Computed values

| crystal | symmetry | functional | remark | result |
|---|---|---|---|---|
| CaHfGeO5 | C2/c | LDA | doubtful: it includes the strain energy of another functional's geometry | E_form -3.07 eV atom⁻¹ |
| cubic Sr6GeO8 | Fm-3m | r²SCAN | - | ρ 4.800 g/cc; ⟨d_NN⟩ 2.268 angstrom; a-axis lattice constant 10.02 angstrom; average distance from Sr to its 6 nearest neighbors 2.538 angstrom |
| CaNiZn4 | P-6m2 | SevenNet-0 (machine-learned potential) | - | lowest zone-center optical phonon frequency (negative if imaginary) 50.07 cm-1 |
| Cd5SeTe4 | I-4m2 | Stillinger-Weber (force field) | - | c44 25.29 GPa; Poisson's ratio from the Hill-averaged bulk and shear moduli 0.292; v_L (polycrystal) 3.538 km s⁻¹; polycrystalline transverse sound velocity 1.917 km s⁻¹; θ_D from elastic constants 199.2 K |